| compound | symmetry | case | method | remark | activation energy of diffusion at a fixed vacancy concentration [eV] |
|---|---|---|---|---|---|
| niobium carbide NbC | Fm-3m, No. 225 | vacancy-mediated silicon diffusion, occupying the Nb lattice site, associated with a missing Nb atom | PBEsol on r2SCAN geometries | the same calculation in r2SCAN missed its lab check; the ideal crystal is unstable in this method | 3.87 |
| RhAl | Pm-3m | Nb migration by the vacancy mechanism, on Al's site, paired with a vacancy of Al | RPBE on r2SCAN geometries | the same calculation in r2SCAN missed its lab check | 2.61 |
| Ni-Al compound NiAl | Pm-3m, No. 221 | vacancy-mediated indium diffusion, initial configuration In on Ni site plus V(Ni), ground-state pair has In shifted to the Al site | optB86b-vdW on r2SCAN geometries | the same calculation in r2SCAN missed its lab check; an upper bound | 2.13 |
| Pt-Al compound PtAl2 | Fm-3m, No. 225 | vacancy-mediated manganese diffusion, occupying the Al lattice site, associated with a missing Al atom | optB86b-vdW on r2SCAN geometries | the same calculation in r2SCAN missed its lab check | 0.90 |
| V2AlC | P63/mmc | Ta migration by the vacancy mechanism, on Al's site, paired with a vacancy of Al | RPBE on r2SCAN geometries | the same calculation in r2SCAN missed its lab check | 1.18 |
| Sc-Al compound ScAl | Pm-3m, No. 221 | vacancy-mediated tungsten diffusion, occupying the Al lattice site, associated with a missing Al atom | RPBE on r2SCAN geometries | the same calculation in r2SCAN missed its lab check; the whole cell distorts, so it may depend on the cell's size; an upper bound | 2.76 |
| zirconium boride ZrB2 | P6/mmm, No. 191 | vacancy-mediated germanium diffusion, occupying the Zr lattice site, associated with a missing Zr atom | r²SCAN | this method missed its lab check; may not be converged with the cell's size | 3.61 |
| tantalum nitride Ta2N | P-31m, No. 162 | vacancy-mediated scandium diffusion, occupying the Ta lattice site, associated with a missing Ta atom | r²SCAN | this method missed its lab check | 3.76 |
| molybdenum nitride MoN | Pnma, No. 62 | vacancy-mediated yttrium diffusion, on the Mo site, paired with a V_Mo, axes b < c < a | RPBE on r2SCAN geometries | the same calculation in r2SCAN missed its lab check; the perfect host can distort, which makes this less sure; a structure wasn't relaxed in its final electronic state | 2.40 |
| VN | P-6m2 | Os migration by the vacancy mechanism, on V's site, paired with a vacancy of V | optB86b-vdW on r2SCAN geometries | the same calculation in r2SCAN missed its lab check | 2.43 |
| TaN | P-62m | Be migration by the vacancy mechanism, on Ta's site, paired with a vacancy of Ta | r²SCAN | this method missed its lab check; may not be converged with the cell's size | 4.31 |
| molybdenum carbide MoC | P-6m2, No. 187 | vacancy-mediated nickel diffusion, occupying the C lattice site, associated with a missing C atom | RPBE on r2SCAN geometries | the same calculation in r2SCAN missed its lab check | 1.46 |
| Ni2Al3 | P-3m1 | Pt migration by the vacancy mechanism, on Ni's site, paired with a vacancy of Ni | optB86b-vdW on r2SCAN geometries | the same calculation in r2SCAN missed its lab check | 2.47 |